Simulation summary

rev-vdW-DF2 predicts that WHO₂Cl* dissociation to WO₂Cl* + H* at the (110) surface of tungsten has a d_TS(W-H), breaking bond of 1.91 Å, an imaginary frequency of the transition state (magnitude, rigid slab) of 148 1/cm, a q_ads(TS), net Bader charge of -1.40 e and a ZPE correction to E_a,fwd of -0.03 eV.